RPBE gives diffusion of the pair of substitutional W and a vacancy on Al sites along the (112)[1-10] symmetric tilt grain boundary in θ-CuAl2 (remark: not checked against measurements; the defect's lowest form includes an antisite, and might come apart) a segregation energy from the same defect in bulk CuAl2 (negative if bound) of -1.27 eV.